Simulation summary

According to PBEsol+DMFT at 600 K with U = 8 eV, paramagnetic, Rb2MnCl5 (P4/mmm) (u: 8.0, double counting: following, kelvin: 600) has a paramagnet's largest lasting local moment along one axis by DMFT of 4.1 μB and a largest instantaneous local moment along one axis by DMFT of 4.20 μB.
According to PBEsol+DMFT at 600 K, paramagnetic, lanthanum cobaltate (LaCoO3) (Cm) (double counting: following, kelvin: 600) has a paramagnet's largest lasting local moment along one axis by DMFT of 3.7 μB and a largest instantaneous local moment along one axis by DMFT of 3.72 μB.
At the PBEsol+DMFT at 600 K, paramagnetic level, ordered K0.5Li0.5NiO2 (C2/m) (double counting: following, kelvin: 600) shows a paramagnet's largest lasting local moment along one axis by DMFT of 1.0 μB and a largest instantaneous local moment along one axis by DMFT of 1.35 μB.
According to PBEsol+DMFT at 600 K, paramagnetic, BaLaAgCuO4 (P4mm) (double counting: following, kelvin: 600) has a paramagnet's largest lasting local moment along one axis by DMFT of 0.7 μB and a largest instantaneous local moment along one axis by DMFT of 0.90 μB.
At the PBEsol+DMFT at 600 K, paramagnetic level, sodium nickel dioxide (NaNiO2) (Pmmn) (double counting: following, kelvin: 600) shows a paramagnet's largest lasting local moment along one axis by DMFT of 1.0 μB and a largest instantaneous local moment along one axis by DMFT of 1.33 μB.
At the PBEsol+DMFT at 600 K with no U on the anions, paramagnetic level, potassium hexaiodotechnetate (K2TcI6) (Fm-3m) (double counting: following, kelvin: 600) shows a paramagnet's largest lasting local moment along one axis by DMFT of 2.7 μB and a largest instantaneous local moment along one axis by DMFT of 3.01 μB.
At the PBEsol+DMFT at 600 K, paramagnetic level, Rb2LiCrF6 (Fm-3m) (double counting: following, kelvin: 600) shows a paramagnet's largest lasting local moment along one axis by DMFT of 2.9 μB and a largest instantaneous local moment along one axis by DMFT of 3.02 μB.
According to PBEsol+DMFT at 600 K with U = 5 eV, paramagnetic, Li2FeO3 (Cc) (u: 5.0, double counting: following, kelvin: 600) has a paramagnet's largest lasting local moment along one axis by DMFT of 3.7 μB and a largest instantaneous local moment along one axis by DMFT of 3.86 μB.